At the HSE06 on r²SCAN geometries level, an In atom (bonded to 6 O; 3.02 Å from the defect) at interstitial H (charge -1; as a hydroxyl; nearest metals Zn at 2.4 Å, In at 2.6 Å, In at 2.6 Å, In at 3.0 Å and In at 3.0 Å) in amorphous In-Ga-Zn oxide (In:Ga:Zn = 4:2:3) (remark: such values missed their lab check, which had only other elements; a learned potential made the glass; it may ionize in a larger cell; metals trap two of the electrons, and in HSE06 such forms are almost never as stable as charge +1; includes a lasting rearrangement of the glass; the sign means little, as η is near 1) shows a C_Q (e²qQ/h) of ¹¹⁵In of 57 MHz.